At the PBEsol level, an indium substitutional on tin (next to 3 Ge and 1 Sn) in Sn4SiGe3 (P3m1) (under +3% of biaxial strain in the (0001) plane (on the ordered crystal's own axes), 25% In) shows a lattice parameter along the a axis of 4.414 Å, a c of 14.04 Å, a mean distance between the dopant and its 4 nearest neighbours of 2.716 Å and a relative variation of the volume per atom of 0.677 %.